{"compound": "Li2H6SO3", "space_group": "Amm2, No. 38", "method": "PBEsol+D3", "harmonic mean of the directional hole effective masses [mₑ]": 1.171}
{"compound": "Rb2CdSbH", "space_group": "P21/m, No. 11", "method": "DFT-PBEsol", "remark": "doubtful", "harmonic mean of the directional hole effective masses [mₑ]": 2.084}
{"compound": "Sr5Ta3SbO15", "space_group": "P3m1, No. 156", "method": "GAM", "harmonic mean of the directional hole effective masses [mₑ]": 1.712}
{"compound": "ordered Cd0.125Hg0.125Zn0.75Te0.125Se0.875", "space_group": "Cm, No. 8", "method": "DFT (r2SCAN)", "harmonic mean of the directional hole effective masses [mₑ]": 0.302, "E_mix (ref. CdHgZn6Te8 and CdHgZn6Se8, both Cm) [meV atom⁻¹]": 10.38}